Simulation summary

[r2SCAN+rVV10] Np3NaRb4S8 [#166]: electrons per atom (filled shells, Rb 4p) = 6.0, band centre from the Fermi level (filled shells, Rb 4p) = -11.51 eV, electrons per atom (filled shells, Np 6d) = 2.2, electrons per atom (filled shells, Np 5f) = 4.0, band centre from the Fermi level (filled shells, Np 5f) = -1.15 eV, electrons per atom (filled shells, S 3p) = 4.8
[r2SCAN meta-GGA] NbNi4Zn [F-43m]: electrons per atom (filled shells, Nb 4d) = 4.5, band centre from the Fermi level (filled shells, Nb 4d) = -3.16 eV, electrons per atom (filled shells, Ni 3d) = 8.9, band centre from the Fermi level (filled shells, Ni 3d) = -2.39 eV, electrons per atom (filled shells, Zn 3d) = 9.9, band centre from the Fermi level (filled shells, Zn 3d) = -7.61 eV
[r2SCAN meta-GGA] NiTaGe [#62]: electrons per atom (filled shells, Ta 5d) = 4.1, band centre from the Fermi level (filled shells, Ta 5d) = -2.80 eV, electrons per atom (filled shells, Ni 3d) = 8.9, band centre from the Fermi level (filled shells, Ni 3d) = -2.43 eV, electrons per atom (filled shells, Ge 4s) = 1.3, band centre from the Fermi level (filled shells, Ge 4s) = -10.17 eV
[r2SCAN meta-GGA] Al4BeSc5 [#123]: electrons per atom (filled shells, Sc 3d) = 1.9, band centre from the Fermi level (filled shells, Sc 3d) = -1.71 eV, electrons per atom (filled shells, Al 3p) = 2.4, band centre from the Fermi level (filled shells, Al 3p) = -2.57 eV
[r2SCAN+rVV10] AlHSe [#58]: electrons per atom (filled shells, Al 3p) = 1.6, electrons per atom (filled shells, H 1s) = 1.2, band centre from the valence band top (filled shells, H 1s) = -2.20 eV, electrons per atom (filled shells, Se 4p) = 4.6, band centre from the valence band top (filled shells, Se 4p) = -2.09 eV
[r2SCAN+rVV10] Sm(HSeO3)(SeO3)·2H2O [P212121]: electrons per atom (filled shells, Sm 5d) = 1.2, band centre from the valence band top (filled shells, Sm 5d) = -3.25 eV, electrons per atom (filled shells, H 1s) = 0.4, band centre from the valence band top (filled shells, H 1s) = -6.60 eV, electrons per atom (filled shells, Se 4p) = 2.1, band centre from the valence band top (filled shells, Se 4p) = -4.59 eV
[r2SCAN+rVV10] C26H36MnN2O14 [#2]: electrons per atom (filled shells, C 2p) = 2.6, band centre from the valence band top (filled shells, C 2p) = -6.05 eV, electrons per atom (filled shells, O 2p) = 4.8, band centre from the valence band top (filled shells, O 2p) = -5.43 eV
[r2SCAN meta-GGA] Mo2Ti4Ge3C3 [#15]: electrons per atom (filled shells, Ti 3d) = 2.9, band centre from the Fermi level (filled shells, Ti 3d) = -2.84 eV, electrons per atom (filled shells, Mo 4d) = 5.2, band centre from the Fermi level (filled shells, Mo 4d) = -3.50 eV, electrons per atom (filled shells, Ge 4s) = 1.4, band centre from the Fermi level (filled shells, Ge 4s) = -9.00 eV